Q: What does r2SCAN ΔSCF on r2SCAN+rVV10 geometries give for a C atom (bonded to 3 H and Al) of intact adsorbed AlMeCl2 on surface-hydroxylated m-HfO2(-111) (2.3 OH_t and 2.3 OH_br per nm²) (0.76 nm⁻² coverage) (remark: its lab check passed, but had no case like this; a bond of the surface opens)?
A: The C 1s core ionization energy (relative to the vacuum level of the surface with no adsorbate, calibrated using one experimental peak) is 287.77 eV.

Task: estimate the r2SCAN+rVV10 result for the reaction N-SiHCl2* + NH2 → N-SiHCl(NH2)* + Cl (ligand's substitution by a radical; following N-H* + SiHCl3 → N-SiHCl2* + HCl; the grafted Si is bonded to one NH of the surface) on (0001) surface of β-Si3N4 covered by 6.0 NH2 and 6.0 NH per nm² (periodic surface cell, 1.50 nm²).
Answer: R(Si-N) in the transition-state geometry, new bond 2.22 angstrom, d(Si–Cl) at the TS (bond cleaved) 2.09 angstrom and lower bound on the imaginary frequency of the transition state 110 cm-1

Q: What does harmonic transition-state theory on r2SCAN+rVV10//rev-vdW-DF2 give for SiH3Cl(ads) → SiH3(ads) + Cl(ads) over F-precovered (12.3 per nm²) Ru/Si-terminated RuSi(110) of the CsCl type (cell cross-section 0.97 nm^2) (remark: the same calculation in rev-vdW-DF2 missed its lab check on clean surfaces' barriers; the surface itself rearranges; the layer rearranges into a lower form than its reference; an adsorbed state may be short-lived; it may split as it lands; the layer has a lower arrangement that the search missed; the barrier may be far too high, as the path may not begin at the reactant's lowest pose; counts from the reactant's rearranged layer; the top may be too high, as its layer is in a higher form than the reactant's; may include a further rebuilding of the surface; only an estimate, as no saddle converged)?
A: The decadic logarithm of the forward rate coefficient in s⁻¹ at 200 °C is -6.2, the decadic logarithm of the forward rate coefficient in s⁻¹ at 300 °C is -3.1 and the decadic logarithm of the forward rate coefficient in s⁻¹ at 400 °C is -1.0.

Q: What does r2SCAN + harmonic transition-state theory give for a regular Si-N bond near the interface of Si3N4 on Si(001) (1.8 Å into the amorphous Si3N4 from interface 1, total charge 0, reaction: among the atoms of Si-N + H2, a step that breaks H-H and forms Si-H, Si-H and N-H) (remark: one path at one site in one model; a more direct path may be much lower; only H's modes are counted; no tunnelling; not checked against measurements)?
A: The forward H/D kinetic isotope effect at 125 °C is 2.4, the forward H/D kinetic isotope effect at 400 °C is 2.2, the deuterium kinetic isotope effect (k_H/k_D) for the backward reaction at 125 °C is 6.5 and the deuterium kinetic isotope effect (k_H/k_D) for the backward reaction at 400 °C is 3.0.